{"formula": "CrNiPt2", "sg": "P4/mmm, tetragonal", "xc": "r2SCAN", "C_abs/V of a small sphere in water (400–700 nm) [μm²/μm³]": 10, "C_abs/V of a small sphere in water (700–1350 nm) [μm²/μm³]": 4.3}